Relaxed structures from a DFT study of the aqueous cleavage of the Si-Si bond of Si(OH)3-SiF3 (a cluster model of silicon) by HF2⁻; 3 further explicit waters

They can include metastable forms and fragments. Learned potentials proposed many of the starting structures.

The reactants' complex (5 F, 10 H, 6 O and 2 Si atoms, charge -1, singlet), relaxed in B3LYP-D4 in a continuum of water:
23
pbc="F F F"
O -0.926 -1.759 0.364
Si 0.062 -1.286 -0.843
O 1.606 -1.063 -0.369
O -0.541 -0.032 -1.696
Si 0.155 -3.07 -2.337
F -1.286 -3.528 -2.879
F 1.012 -2.777 -3.663
F 0.798 -4.407 -1.722
F 2.026 0.701 1.473
F 0.585 0.467 3.276
O 1.067 2.946 0.41
O -1.386 2.004 -0.175
O -1.795 0.21 1.914
H -1.305 -1.062 0.982
H 1.807 -0.393 0.346
H -0.917 0.754 -1.21
H 1.247 0.565 2.476
H 1.572 3.158 -0.39
H 1.489 2.13 0.776
H -0.518 2.452 0.022
H -1.986 2.695 -0.496
H -1.012 0.351 2.487
H -1.754 0.94 1.254

The products' complex (5 F, 10 H, 6 O and 2 Si atoms, charge -1, singlet), relaxed in B3LYP-D4 in a continuum of water:
23
pbc="F F F"
O 1.284 1.728 0.66
Si 1.544 0.94 -0.715
O 0.315 0.025 -1.26
O 1.879 1.975 -1.925
Si -1.91 1.088 -1.991
F -1.04 1.27 -3.315
F -2.293 -0.448 -1.807
F -3.322 1.738 -2.415
F 0.327 0.519 2.589
F 2.811 -0.049 -0.513
O 1.327 -1.842 2.197
O -1.993 -0.302 1.56
O -0.276 -2.159 0.06
H 0.894 1.24 1.477
H 0.1 -0.839 -0.79
H 2.402 2.769 -1.743
H -1.161 0.044 1.968
H 1.121 -2.405 2.959
H -1.673 -1 0.962
H 0.341 -2.182 0.842
H 0.965 -0.94 2.427
H -0.165 -3.002 -0.404
H -1.479 1.83 -0.824

An intermediate (5 F, 10 H, 6 O and 2 Si atoms, charge -1, singlet), relaxed in B3LYP-D4 in a continuum of water:
23
pbc="F F F"
O -0.916 0.014 -1.217
Si 0.727 0.429 -1.137
O 1.413 1.409 -2.316
O 1.66 -0.271 0.055
Si 1.196 -1.477 -2.542
F 0.697 -2.933 -1.99
F 0.559 -1.483 -4.047
F 2.766 -1.79 -2.868
F 0.359 1.825 -0.151
F 1.359 0.294 2.742
O -1.478 -1.949 0.7
O -0.98 -0.177 2.7
O -1.8 2.101 1.489
H -1.536 0.667 -0.852
H 1.417 2.358 -2.115
H 1.618 0.1 0.961
H 0.332 0.071 2.74
H -0.815 -2.653 0.632
H -1.29 -1.352 -0.06
H -1.376 0.654 2.324
H -1.15 -0.875 2.011
H -1.016 2.141 0.9
H -1.747 2.896 2.041

An intermediate (5 F, 10 H, 6 O and 2 Si atoms, charge -1, singlet), relaxed in B3LYP-D4 in a continuum of water:
23
pbc="F F F"
O 0.574 -2.406 0.428
Si 0.881 -1.317 1.588
O 2.239 -0.463 1.383
O -0.415 -0.352 1.853
Si -0.164 3.453 0.033
F -1.129 2.516 -1.03
F -0.113 2.252 1.248
F 1.302 2.984 -0.69
F 1.074 -2.185 2.926
F 0.45 -1.229 -1.883
O -2.731 -0.849 0.458
O 2.386 0.457 -1.093
O -1.593 -0.017 -1.695
H 0.503 -2.047 -0.5
H 1.692 -0.111 -1.504
H 2.385 -0.078 0.465
H -2.938 -1.796 0.45
H -2.086 -0.383 -0.874
H -0.654 -0.565 -1.796
H -1.963 -0.751 1.07
H 1.994 1.35 -1.042
H -1.382 0.926 -1.485
H -0.312 0.612 1.689

An intermediate (5 F, 10 H, 6 O and 2 Si atoms, charge -1, singlet), relaxed in B3LYP-D4 in a continuum of water:
23
pbc="F F F"
O 0.211 1.441 0.036
Si -1.173 1.152 0.843
O -0.973 1.248 2.437
O -1.844 -0.273 0.443
Si -0.606 -1.872 -3.177
F -1.688 -1.048 -2.141
F 0.221 -0.456 -3.646
F 0.496 -2.255 -1.929
F 1.949 -1.83 1.985
F -2.202 2.336 0.463
O 0.129 -0.79 3.716
O 0.176 2.047 -2.511
O 1.876 -0.728 -0.138
H 0.177 1.704 -0.937
H -0.55 0.488 2.936
H -1.776 -0.587 -0.484
H 1.401 -1.286 -0.791
H -0.649 2.482 -2.778
H 1.908 -1.356 1.059
H 0.815 -1.18 3.129
H 0.607 -0.508 4.511
H 1.331 0.093 -0.059
H 0.165 1.179 -2.967
